Computed values

Q: What does SevenNet-l3i5 (machine-learned potential) give for monoclinic Ga₃AlAs₂Sb₂ (No. 8)?
A: The elastic Debye temperature is 239.5 K.

Q: What does r²SCAN give for Cu2ZnO4 (Fd-3m)?
A: The largest spin moment on one atom is 0.952 μB.

Task: estimate the r²SCAN result for the point defect Laᵢ[0] in rhombohedral La₈Ir₃Te₄Se (No. 166) (32 atoms/cell).
Answer: density of states within about 0.4 eV of the Fermi level 0.693 states/eV per atom

Task: estimate the GGA-PBEsol result for the (11-20) surface of MgTlO6I (P312) (5.2 Å film).
Answer: calculated smallest direct gap 1.242 eV